DFT results

compound	case	functional	remark	result
AlMeCl2 adsorbed on β-Si3N4(0001) with 6.0 NH2 and 6.0 NH per nm²	non-dissociative adsorption, θ = 0.67 nm⁻²	ωB97M-V//r2SCAN+rVV10	not checked against measurements; counts from the monomer, though the vapour can be largely dimers	binding energy to the surface (negative if bound) -2.05 eV
SiClI$_{3}$/C49-TiSi$_{2}$(021) (Si-terminated, a < c < b)	-	r2SCAN+rVV10//rev-vdW-DF2	the same calculation in rev-vdW-DF2 missed its lab check; some starts fell apart, so it may be short-lived	ΔE$_{ads}$ (negative for stable adsorption) -0.59 eV; formation energy relative to HCl(g), SiH$_{4}$(g), HI(g) and H$_{2}$(g) -3.45 eV
phenol adsorbed on hydroxylated α-Al2O3(0001), with 15.3 bridging OH per nm²	coverage 0.73 per nm², intact	ωB97M-V//r2SCAN+rVV10	not checked against measurements	binding energy to the surface (negative if bound) -0.93 eV
bromine atom adsorbed on the clean (100) facet of TiN	adsorbate loading of 0.86 per nm²	r2SCAN+rVV10	this method missed its lab check	binding energy to the surface (negative if bound) -3.78 eV; adsorption energy E$_{ads}$, with ½ E(Br$_{2}$) as the adsorbate reference -2.61 eV
CrO2Cl2 adsorbed on α-cristobalite SiO2(101) with 4.9 single silanols per nm²	coverage 0.61 per nm², intact	r2SCAN+rVV10	this method missed its lab check	binding energy to the surface (negative if bound) -0.46 eV
HfCp2Me2 adsorbed on bare Co(0001)	non-dissociative adsorption, θ = 1.19 nm⁻²	vdW-DF2	the same calculation in r2SCAN+rVV10 missed its lab check	binding energy to the surface (negative if bound) -0.65 eV
AlCl3 adsorbed at the fluorinated (-111) face of monoclinic HfO2, 18.3 F per square nanometre	molecularly adsorbed at 0.76 per nm²	RPA+rSE@PBEsol//r2SCAN+rVV10	not checked against measurements; counts from the monomer, though the vapour can be largely dimers; the surface is metastable, as it has a lower form; a bond of the surface opens	binding energy to the surface (negative if bound) -1.44 eV
acetylacetone (enol) adsorbed on bare Ir(111)	non-dissociative adsorption, θ = 0.98 nm⁻²	vdW-DF2	the same calculation in r2SCAN+rVV10 missed its lab check	binding energy to the surface (negative if bound) -0.35 eV
NiCp2 adsorbed on bare Ge(100), with buckled dimers (p(2×2))	non-dissociative adsorption, θ = 0.78 nm⁻²	HSE06-D3//r2SCAN+rVV10	the same calculation in r2SCAN+rVV10 missed its lab check; partly dissociated, with a bond stretched by over 18%	binding energy to the surface (negative if bound) -1.69 eV
pyrrole adsorbed on bare monoclinic WO3(001)	non-dissociative adsorption, θ = 0.92 nm⁻²	ωB97M-V//r2SCAN+rVV10	-	binding energy to the surface (negative if bound) -0.90 eV
SiI$_{3}$OCH(CH$_{2}$N(CH$_{3}$)$_{2}$)(CH$_{3}$) adsorbed on Si-terminated NiSi$_{2}$(111)	-	RPBE//rev-vdW-DF2	the same calculation in rev-vdW-DF2 missed its lab check	ΔE$_{ads}$ (negative for stable adsorption) 0.46 eV; formation energy (against CH4(g), NH3(g), H2O(g), SiH4(g), HI(g) and H2(g)) 3.89 eV
SiCl4 adsorbed on bare Si0.5Ge0.5(100), with buckled dimers (p(2×2))	coverage 0.82 per nm², intact	rev-vdW-DF2//r2SCAN+rVV10	the same calculation in r2SCAN+rVV10 missed its lab check; one random arrangement of the alloy; at best metastable, as a reacted form is lower in r2SCAN+rVV10	binding energy to the surface (negative if bound) -0.43 eV
adsorbed SiH$_{3}$CH$_{3}$ on Si-terminated tetragonal MoSi$_{2}$(112)	-	r2SCAN+rVV10//rev-vdW-DF2	the same calculation in rev-vdW-DF2 missed its lab check	ΔE$_{ads}$ (negative for stable adsorption) -0.32 eV; formation energy referenced to gas-phase CH$_{4}$, SiH$_{4}$ and H$_{2}$ -0.06 eV
SiHCl3 adsorbed on AlN(0001), with NH2 on three in four of the top Al atoms and NH3 on the rest	coverage 1.00 per nm², intact	RPBE-D3//r2SCAN+rVV10	not checked against measurements; the slab has an unscreened polarization field	binding energy to the surface (negative if bound) -0.37 eV
BuNH2 adsorbed on Si(100)-(2×1), with one H on each dimer atom	non-dissociative adsorption, θ = 0.85 nm⁻²	RPBE-D3//r2SCAN+rVV10	not checked against measurements	binding energy to the surface (negative if bound) -0.35 eV
Si$_{2}$Cl$_{6}$ on the fully Si–OH terminated 4H-SiC(0001) surface	non-dissociative adsorption, θ = 1.02 nm⁻²	RPBE-D3//r2SCAN+rVV10	not checked against measurements; an idealized termination	binding energy to the surface (negative if bound) -0.45 eV
NH$_{2}$ on the (111) face of fluorinated bixbyite Y$_{2}$O$_{3}$ with 3.1 bridging F/nm²	non-dissociative adsorption, θ = 0.52 nm⁻²	r2SCAN+rVV10	not checked against measurements	binding energy to the surface (negative if bound) -0.90 eV
ClF$_{3}$ adsorbed on monolayer MoS$_{2}$ (freestanding)	non-dissociative adsorption, θ = 0.72 nm⁻²	RPBE-D3//r2SCAN+rVV10	not checked against measurements	binding energy to the surface (negative if bound) -0.33 eV
HfCl$_{4}$ adsorption on the bare tetragonal-phase SrTiO$_{3}$(001) slab, SrO termination	non-dissociative adsorption, θ = 0.83 nm⁻²	HSE06-D3//r2SCAN+rVV10	not checked against measurements; the real surface's reconstruction is left out; a bond of the surface opens	binding energy to the surface (negative if bound) -5.00 eV
C$_{2}$H$_{2}$ adsorbed on δ-Ni$_{2}$Si(100) (b < a < c setting) with Ni termination	-	r2SCAN+rVV10//rev-vdW-DF2	the same calculation in rev-vdW-DF2 missed its lab check	ΔE$_{ads}$ (negative for stable adsorption) -2.37 eV; E$_{form}$ using CH$_{4}$ gas and H$_{2}$ gas as references 2.54 eV
Ru(EtCp)2 adsorbed on Al-terminated RuAl(100) precovered with 1.2 (EtCp) per nm²	lateral cell area: 1.61 nm²	rev-vdW-DF2	this method missed its lab check on clean surfaces; the search may have missed a lower arrangement of the layer	ΔE$_{ads}$ (negative for stable adsorption) -0.86 eV; adsorption energy penalty vs. the clean surface (positive = weaker binding) -0.12 eV
MoCl$_{5}$ adsorption complex on clean Rh(111)	non-dissociative adsorption, θ = 1.01 nm⁻²	r2SCAN+rVV10	this method missed its lab check; the clean slab may have lower forms	binding energy to the surface (negative if bound) -5.09 eV
WO$_{2}$Cl$_{2}$ adsorption complex on clean Cu(111)	non-dissociative adsorption, θ = 1.14 nm⁻²	r2SCAN+rVV10	this method missed its lab check; at best metastable, as a reacted form is lower in r2SCAN+rVV10	binding energy to the surface (negative if bound) -0.75 eV
TaF$_{5}$ on clean anatase TiO$_{2}$(101)	non-dissociative adsorption, θ = 0.86 nm⁻²	rev-vdW-DF2//r2SCAN+rVV10	not checked against measurements; counts from the monomer, though the vapour can be largely dimers	binding energy to the surface (negative if bound) -1.84 eV